{"compound": "tetragonal AuGeP2 (110) surface", "space_group": "No. 122", "system": "3.9 Å thick", "method": "HSE", "theoretical band gap Eg [eV]": 0.0}
{"compound": "tetragonal ordered Mg1.5Zn0.5Au", "space_group": "No. 123", "system": "Hg_Au center, 1 of 16 replaced", "method": "MS0", "remark": "doubtful: it includes the strain energy of another functional's geometry", "substitution energy [eV]": 0.7}
{"compound": "tetragonal MgAg2SiTe4 (100) surface", "space_group": "No. 121", "system": "6.3 Å thick", "method": "GGA-PBEsol", "remark": "doubtful: the cells may differ in a second way, such as a distortion that only some of them made, so their differences needn't come from the stated change", "conduction band minimum below the vacuum level [eV]": 3.6}
{"compound": "hexagonal TaWSe3Te", "space_group": "No. 187", "system": "V_Se[0] center (site 3 of 3), 36-site supercell, all Δμ = 0 relative to the elemental phases", "method": "PET-OMat-S (machine-learned potential)", "remark": "doubtful: it includes the strain energy of another functional's geometry", "formation enthalpy [eV]": 3.4}
{"compound": "tetragonal CaMg6VO8", "space_group": "No. 123", "system": "Vac_O[0] center (next to 1 Ca and 5 Mg), 32-site supercell, all Δμ = 0 relative to the elemental phases", "method": "BLYP", "remark": "doubtful: it includes the strain energy of another functional's geometry", "formation enthalpy [eV]": 7.0}
{"compound": "tetragonal HfTi4N4", "space_group": "No. 87", "system": "Ti_i[0] center, 36-site supercell, all Δμ = 0 relative to the elemental phases", "method": "r2SCAN+SOC", "remark": "doubtful: it includes the strain energy of another functional's geometry", "formation enthalpy [eV]": 6.9}
{"compound": "Pd2AuAg2In2", "space_group": "C2/m", "system": "(100) surface, 9.1 Å film", "method": "r²SCAN", "electronic density of states near the Fermi level (within about 0.2 eV) [states/eV per atom]": 0.390}
{"compound": "Ti3S5Te", "space_group": "P3m1", "system": "neutral S vacancy (site 5 of 5), 36-atom cell", "method": "rVV10", "electronic density of states near the Fermi level (within about 0.4 eV) [states/eV per atom]": 0.596}
{"compound": "rocksalt TiN", "space_group": "No. 225", "system": "Cr_Ti center, 1 of 16 replaced", "method": "r²SCAN", "remark": "doubtful", "total spin magnetic moment of the cell [μ_B]": 2.818}
{"compound": "tetragonal Co5Ga4Ge (110) surface", "space_group": "No. 123", "system": "8.0 Å thick", "method": "r²SCAN", "remark": "doubtful", "specific surface energy [J m-2]": 1.4}
{"compound": "orthorhombic Sc2ZrN3", "space_group": "No. 71", "method": "r2SCAN+D3(BJ)", "ΔHf [eV per atom]": -2.2}
{"compound": "Cs6Pt3CP5", "space_group": "P1", "system": "close pair", "method": "GGA-PBEsol", "E_int of the pair (< 0 for attraction) [eV]": -1.994}
{"compound": "tetragonal Mg2Y3Ag (110) surface", "space_group": "No. 123", "system": "10.4 Å thick", "method": "BLYP", "remark": "doubtful: it includes the strain energy of another functional's geometry", "specific surface energy [J m-2]": 0.8}
{"compound": "rhombohedral Mg3TiTa3N8", "space_group": "No. 166", "system": "V_N[0] center (6-fold site), 30-site supercell, all Δμ = 0 relative to the elemental phases", "method": "GGA-PBEsol", "formation enthalpy [eV]": 3.6}
{"compound": "tetragonal Ba2Au5Ge3", "space_group": "No. 115", "system": "Au_Ge[0] center (4-fold site), 30-atom supercell", "method": "HSE", "electronic density of states near the Fermi level (within about 0.4 eV) [states/eV per atom]": 0.302}
{"compound": "orthorhombic NbW2MoS8", "space_group": "No. 44", "system": "Bi_W center, 1 of 4 replaced", "method": "rVV10", "electronic density of states near the Fermi level (within about 0.4 eV) [states/eV per atom]": 0.435}
{"compound": "SrRhBi", "space_group": "P21/m", "system": "(100) surface, 10.9 Å film", "method": "SG4", "electronic density of states near the Fermi level (within about 0.2 eV) [states/eV per atom]": 0.469}
{"compound": "Ru2IrCuAl4", "space_group": "P4/mmm", "system": "Ga substituting for Al, 1 in 16", "method": "GGA-PBEsol", "electronic density of states near the Fermi level (within about 0.4 eV) [states/eV per atom]": 0.328}
{"compound": "NiBiSe", "system": "(001) slab, thickness ≈ 9 Å, Sb substituted for the outermost Bi", "method": "HSE", "theoretical band gap Eg [eV]": 0.0}
{"compound": "cubic Sr2ZrTaO6", "space_group": "No. 225", "method": "GGA-PBEsol", "K0 [GPa]": 180}
{"compound": "Mg2Y", "space_group": "I41/amd", "system": "(001) surface, 6.9 Å film", "method": "LDA", "electronic density of states near the Fermi level (within about 0.2 eV) [states/eV per atom]": 1.002}
{"compound": "cubic LiMoOsAl", "space_group": "No. 216", "system": "Al_Li[0] center, 32-site supercell, all Δμ = 0 relative to the elemental phases", "method": "PET-OMat-S (machine-learned potential)", "formation enthalpy [eV]": 0.2}
{"compound": "monoclinic CsSnF2Br (010) surface", "space_group": "No. 8", "system": "10.7 Å thick", "method": "BEEF-vdW", "theoretical lowest direct band-gap energy E_dir [eV]": 3.337}
{"compound": "orthorhombic BaCoSi2 (100) surface", "space_group": "No. 59", "system": "7.7 Å thick", "method": "HSE", "theoretical band gap Eg [eV]": 0.0}